crystal  system  functional  remark  minimum bond length at the Cl atom (Cl–Ti bond) [Å]  Bader charge of the Cl atom [e]
Cl-substituted N site in an a-HfO2 stack with TiN(001) electrodes on both sides and 5.2 more O per square nanometre  in the electrode's outer plane at interface 1, at a site bonded to 1 Hf + 5 Ti, 8.6×10¹³ per cm²  r2SCAN  one site in one model; includes another atom's leaving its site  2.4  -0.75
Cl_N substitutional defect in the TiN(001)/m-ZrO2(010)/TiN(001) heterostructure with 5.5 O/nm² in excess  in the electrode's outer plane at interface 1, at a site bonded to 5 Ti, 9.2×10¹³ per cm²  r2SCAN  one site in one model  2.45  -0.75